Simulation summary

With r²SCAN+rVV10, we obtain for In9SnTe6 (space group I4/m) a volume of 30 Å³ per atom.

Calculations on ScCuZn (space group Amm2, #38) with DFT-r2SCAN yield a volume of 16 Å³ per atom.